Simulation summary

crystal, symmetry, system, theory, remark, result
monoclinic HfO2, P21/c, "C on O's site, threefold O site, charge +4, C relaxed off the site, like an interstitial beside a vacancy", HSE06 (partly with r2SCAN force constants) + T-matrix, not checked against measurements; the defect's scattering is probably a little low; a charged defect's resonance can depend on the cell's size; the host's anharmonic force constants fit less well than usual, "first (lowest) phonon-scattering resonance frequency, from phase shifts, whether sharp or broad 3.1 THz"
wurtzite Al0.86B0.14N(0001) capacitor with short-circuited Ir(111) electrodes, -, "8 cation planes thick, ordered alloy with zigzag chains of the rarer cation, fcc Ir strained to fit the film, abrupt single-domain model", TASK on r2SCAN+rVV10 geometries, not checked against measurements, out-of-plane internal field E_int in the film (positive if parallel to the polarization) -4.5 MV/cm
"a single Hf adatom on Si(100)-(2×1), with one Cl on each dimer atom", -, -, HSE06+D3(BJ)//r2SCAN+rVV10, "the same calculation in r2SCAN+rVV10 missed its lab check on metal adatoms; the adatom is metastable, as it's lower once it enters or rearranges the surface; it lies within the top layers, so is no ordinary adatom", atomic adsorption energy with respect to the isolated atom (negative means binding) -3.731 eV
a-InGaZnO (In:Ga:Zn = 2:1:3), -, "O atom (neighbours Zn at 1.91 Å (which has 4 O), In at 2.06 Å (5 O), In at 2.14 Å (4 O); 3.15 Å from the defect) at an O vacancy (charge 0; the missing O was bonded to 1 In and 3 Zn; nearest metals In at 1.4 Å, Zn at 1.9 Å, Zn at 2.0 Å, Zn at 2.2 Å and Zn at 3.2 Å)", r2SCAN ΔSCF, not checked against measurements; a learned potential made the glass, O 1s core-level shift (CLS) from the mean O binding energy in the pristine film -0.34 eV
hydroxylated wurtzite ZnO(0001) surface with 5.6 OH per nm² in bridge sites, -, "Cl atom (in Cl4Ta; bonded to Ta, and to Zn of the surface) of reacted TaCl5 (split into Cl4Ta (on O and Zn) and Cl (on Zn)), coverage 0.92 per nm²", PBEsol ΔSCF on r2SCAN+rVV10 geometries, not checked against measurements; the slab has an unscreened polarization field; other products may be lower, "Cl 2p3/2 chemical shift referenced to gas-phase TaCl5, mean of 5 Cl bonded to Ta -4.14 eV"
F-43m CdTe host with aluminum incorporated at 6.25% of the cadmium lattice positions (9.0×10²⁰ cm⁻³), -, "periodic array of neutral dopants, at the undoped r2SCAN+rVV10 lattice, no spin-orbit coupling", r2SCAN, not checked against measurements; the sampled k-points may miss some valleys, penetration of the Fermi level into the conduction band 1.104 eV
"CH3NCH/IrSi(011) (b < a < c setting, Si-terminated) with 7.6 Si/nm² preadsorbed", -, 1.57 nm² cell, rev-vdW-DF2, -, "d_min(C–Si), adsorbate C to surface Si 1.96 Å; d_min(N–Si), adsorbate N to surface Si 1.79 Å; maximum C–H bond distance in the adsorbate 1.11 Å; maximum C–N bond distance in the adsorbate 1.45 Å"
3C-SiC, F-43m, "Au on Si's site, 3C polytype, charge -2, spin 1/2, about Cs symmetry, nucleus: C with 4 Si at 1.87 to 1.90 Å, 6.38 Å from the atom with the most spin, mean of 2 alike", PBEsol on HSE06 geometries, -, ¹³C Fermi contact term a 14.8 MHz; ¹³C anisotropic hyperfine parameter b (A∥ = a + 2b) 2.05 MHz; integrated spin magnetization in the atom's Voronoi volume 0.021 electrons